First-principles data

When the reaction Si(SiH3)2(OH)-SiH3 + HF (Si-Si cleavage, aqueous, Si cluster model) (2 additional explicit H₂O, etchant at 1 mol L⁻¹, associative reaction path) is calculated with ωB97M-V/SMD//B3LYP-D4 (remark: this method missed its lab check), the gas-phase electronic contribution to the activation free energy at 25 °C is 72.1 kJ mol⁻¹, the implicit solvation term in ΔG‡ (25 °C) is -21.4 kJ mol⁻¹, the ZPE part of the Gibbs barrier (25 °C) is 4.1 kJ mol⁻¹, the thermal enthalpy component of the free energy barrier at 25 °C is -2.2 kJ mol⁻¹ and the entropy term (-TΔS) of the free energy barrier at 25 °C is 53.4 kJ mol⁻¹.
We ran ωB97M-V/SMD//B3LYP-D4 on aqueous-phase rupture of the Si–O linkage in Si(OH)3-OSi(OH)3, a cluster mimicking SiO2, by HF2⁻ in the presence of NH4⁺ (3 additional explicit water molecules, 1 M preassociated etchant, associative pathway) (remark: this method missed its lab check) and found that its gas-phase electronic contribution to the activation free energy at 25 °C is 28.2 kJ mol⁻¹, its implicit solvation term in ΔG‡ (25 °C) is -6.2 kJ mol⁻¹, its ZPE part of the Gibbs barrier (25 °C) is 10.9 kJ mol⁻¹, its thermal enthalpy component of the free energy barrier at 25 °C is -3.4 kJ mol⁻¹ and its entropy term (-TΔS) of the free energy barrier at 25 °C is 7.1 kJ mol⁻¹.
We ran ωB97M-V/SMD//B3LYP-D4 on the aqueous cleavage of the Ga-N bond of Ga(OH)2(H2O)-NHGa(OH)2(H2O) (a cluster model of GaN) by NH2OH (by its O) (with 3 extra explicit water molecules and 1 M etchant, route where the new group first attaches to the metal) (remark: this method missed its lab check; the metal has fewer neighbors than in many solids, so may react far more easily than its film; the metal may hold too few waters; ωB97M-V's barriers on metals are below measured ones; forms with a further bridge, which can be much lower, were left out) and found that its gas-phase electronic contribution to the activation free energy at 25 °C is 28.7 kJ mol⁻¹, its implicit solvation term in ΔG‡ (25 °C) is 32.3 kJ mol⁻¹, its ZPE part of the Gibbs barrier (25 °C) is -4.3 kJ mol⁻¹, its thermal enthalpy component of the free energy barrier at 25 °C is -0.4 kJ mol⁻¹ and its entropy term (-TΔS) of the free energy barrier at 25 °C is 1.4 kJ mol⁻¹.
When H3O⁺-mediated Ga–As bond hydrolysis in Ga(OH)2(H2O)–AsH2 (GaAs cluster model) in aqueous solution (reactants plus 2 explicit H2O, etchant conc. 1 M, hydrolysis route) is calculated with ωB97M-V/SMD//B3LYP-D4 (remark: this method missed its lab check; the metal has fewer neighbors than in many solids, so may react far more easily than its film; the metal may hold too few waters; ωB97M-V's barriers on metals are below measured ones), the gas-phase electronic contribution to the activation free energy at 25 °C is 120.4 kJ mol⁻¹, the implicit solvation term in ΔG‡ (25 °C) is -37.0 kJ mol⁻¹, the ZPE part of the Gibbs barrier (25 °C) is -12.7 kJ mol⁻¹, the thermal enthalpy component of the free energy barrier at 25 °C is -1.7 kJ mol⁻¹ and the entropy term (-TΔS) of the free energy barrier at 25 °C is 3.6 kJ mol⁻¹.